Calculated properties

[hybrid DFT (HSE06)] TlZnScSe3 [P63mc, hexagonal]: average volume per atom = 25.4 Å^3/atom
[r2SCAN+rVV10] CaPb2O2Br2 [Pnma, orthorhombic]: average volume per atom = 27.0 Å^3/atom